Calculated properties

tetragonal Ca$_{4}$GeP (space group #123), Cd dopant on a Ca site, 1 in 16
functional: PBEsol
substitutional energy: 1.07 eV

hexagonal Co$_{3}$Si (space group #194), Ti dopant on a Co site, 1 in 18
functional: PBEsol
electronic density of states near the Fermi level (within about 0.4 eV): 1.243 states/eV per atom

monoclinic Mo$_{2}$TiZrC$_{4}$ (space group #12), (010) face, 6.2 Å film
functional: v2-sregTM
electronic density of states near the Fermi level (within about 0.2 eV): 0.534 states/eV per atom

pyrite-type FeTe2 (space group Pa-3)
functional: HISS
computed VBM–CBM gap: 1.24 eV
measured: FeTe2 (Pnnm): band gap 0.92 eV (thermal gap)

NaLiY2F8 (space group Cmcm), neutral F vacancy (next to 1 Li, 1 Na and 2 Y), 24-atom cell, from the pure elements
functional: TM
remark: doubtful: it includes the strain energy of another functional's geometry
energy of formation: 6.74 eV

cubic Laves phase Co$_{2}$Ti, Ga dopant on a Co site, 25% Ga
functional: MGGAC
remark: doubtful: the average over energy may be far from the value at the Fermi level itself, and can even change the other way
electronic density of states near the Fermi level (within about 0.4 eV): 1.100 states/eV per atom

hexagonal GaNb$_{4}$C$_{3}$ (space group #194)
functional: HSE06
bulk modulus: 241 GPa

Al2SSe2 (space group I41md), P substituting for S, 1 in 6
functional: HSE06
substitutional energy: 2.51 eV

Cu2ZnSnS4 (space group I-42m), Cd substituting for Cu, 1 in 10
functional: r2SCAN+rVV10
substitutional energy: 0.43 eV

tetragonal AcLi$_{2}$BS$_{4}$ (space group #121), Sr dopant on an Ac site, 1 in 4
functional: HSE06
computed width of the largest electronic gap close to E$_{F}$: 2.968 eV
computed E$_{gap}$ (HOMO-LUMO): 0.000 eV

monoclinic Pt$_{3}$PdLa$_{4}$Si$_{4}$ (space group #5)
functional: r2SCAN
formation energy per atom: -1.20 eV per atom

orthorhombic Rh$_{3}$Zr$_{3}$Hf$_{2}$ (space group #71), (100) face, 8.5 Å film
functional: MS-PBEl
remark: doubtful: it includes the strain energy of another functional's geometry
surface energy: 2.10 J/m^2

TiMn4Sn (space group F-43m), neutral Sn-on-Ti antisite, 24-atom cell
functional: v2-sregTM
electronic density of states near the Fermi level (within about 0.4 eV): 1.097 states/eV per atom
spin polarization around the Fermi energy: 37.60 %
net μ$_{spin}$ per cell: 15.29 Bohr magnetons
largest atomic spin magnetic moment: 1.094 Bohr magnetons

HSbS2 (space group P-1), neutral Sb interstitial, 32-atom cell
functional: r2SCAN+D3(BJ)
largest host-atom relaxation distance: 0.677 Å

tetragonal Rh$_{3}$Ti$_{2}$Y (space group #123), (101) face, 8.8 Å film
functional: PBEsol
computed VBM–CBM gap: 0.00 eV

double perovskite RuGdSr$_{2}$O$_{6}$
functional: r2SCAN
remark: not the ground state
largest atomic spin magnetic moment: 6.750 Bohr magnetons